Computed values

r²SCAN+rVV10 shifted to the HSE06 gap gives In$_3$SbSe$_6$ (P2$_1$/m) a refractive index at 589 nm nearly normal to the bc plane of 3.74, a refractive index along the b axis at 589 nm of 4.04 and a refractive index (589 nm, 8° from c) of 4.40. r²SCAN+rVV10 shifted to the HSE06 gap gives C$_{17}$H$_{20}$O$_2$ (P-1) a n(589 nm) at 26° from the b axis of 1.59, a refractive index n at 30° from [100] (λ = 589 nm) of 1.81 and a refractive index (589 nm, 53° from c) of 2.08. r²SCAN shifted to the HSE06 gap predicts that MgZrN2 (Pnma) has a refractive index along the a axis at 589 nm of 2.53, a refractive index along the b axis at 589 nm of 2.65 and a refractive index n in the crystallographic c direction at λ = 589 nm of 2.50. r²SCAN+rVV10 shifted to the HSE06 gap gives C$_{20}$H$_{12}$Br$_2$N$_2$ (P-1) a refractive index (589 nm, 31° from c) of 1.67, a refractive index n at 54° from [100] (λ = 589 nm) of 2.04 and a n(589 nm) at 32° from the b axis of 2.35. r²SCAN shifted to the HSE06 gap gives Cs$_6$Bi$_4$O$_9$ (P-1) a refractive index n at 41° from [100] (λ = 589 nm) of 1.96, a refractive index (589 nm, 47° from c) of 1.99 and a n(589 nm) at 30° from the b axis of 2.03. r²SCAN shifted to the HSE06 gap predicts that CsTlPbF4 (I4mm) has a real part of the refractive index at 589 nm with the electric field perpendicular to c of 1.76 and a refractive index n in the crystallographic c direction at λ = 589 nm of 1.78. r²SCAN+rVV10 shifted to the HSE06 gap gives Cu(BF$_4$)$_2$ (C2/m) a refractive index (589 nm, 44° from c) of 1.35, a refractive index along the b axis at 589 nm of 1.36 and a refractive index n at 37° from [100] (λ = 589 nm) of 1.43. r²SCAN shifted to the HSE06 gap gives Rb$_2$(O$_2$)(OH) (Fmmm) a refractive index along the a axis at 589 nm of 1.52, a refractive index along the b axis at 589 nm of 1.56 and a refractive index n in the crystallographic c direction at λ = 589 nm of 1.66.